First-principles data

Compound & Space group & measured & Method & Result \\
\hline
tetragonal Ni$_2$VS$_4$ & I-42m, tetragonal & - & DFT (PBEsol) & density 3.66 g/cm³; states at Fermi level 0.53 per eV per atom \\
tetragonal Ta$_4$SiP & P4/mcc, tetragonal & - & r2SCAN meta-GGA & density 13.79 g/cm³; energy above competing phases 71 meV/atom; cohesive energy 7.29 eV/atom; states at Fermi level 0.59 per eV per atom \\
TiTe3 & P21/m & - & r2SCAN+rVV10 & density 6.56 g/cm³; energy above competing phases 40 meV/atom; cohesive energy 3.69 eV/atom; states at Fermi level 0.34 per eV per atom \\
LiCaBS3 & P-62c & - & r2SCAN+rVV10 & density 1.97 g/cm³; energy above competing phases 106 meV/atom; cohesive energy 4.57 eV/atom \\
PbFCl-type CaHBr & - & density = 3.38 g/cm³ (PbClF type, 298 K) & r2SCAN+rVV10 & density 3.47 g/cm³; energy above competing phases -42 meV/atom; cohesive energy 3.56 eV/atom \\
orthorhombic CsI$_3$Cl$_2$ & Amm2, orthorhombic & - & r2SCAN+rVV10 & density 4.15 g/cm³; cohesive energy 2.18 eV/atom \\
KCeIO6 & P312 & - & r2SCAN+rVV10 & density 4.36 g/cm³; energy above competing phases 131 meV/atom; cohesive energy 4.36 eV/atom \\
tetragonal Ca$_3$Sc$_5$Al$_4$ & P4/mmm, tetragonal & - & r2SCAN meta-GGA & density 2.54 g/cm³; energy above competing phases 75 meV/atom; cohesive energy 3.65 eV/atom; states at Fermi level 0.50 per eV per atom \\
orthorhombic SrCdZnO$_3$ & Cmcm, orthorhombic & - & r2SCAN meta-GGA & density 5.48 g/cm³; energy above competing phases 120 meV/atom; cohesive energy 3.99 eV/atom \\
NdSbTe & P4/nmm & - & r2SCAN+rVV10 & density 7.34 g/cm³; energy above competing phases -109 meV/atom; states at Fermi level 0.18 per eV per atom \\
KTlWO4 & P-1 & - & r2SCAN meta-GGA & density 6.09 g/cm³; energy above competing phases 0 meV/atom; cohesive energy 5.25 eV/atom \\
YScSn & Pnma & - & r2SCAN meta-GGA & density 5.26 g/cm³; cohesive energy 4.56 eV/atom; states at Fermi level 0.507 per eV per atom \\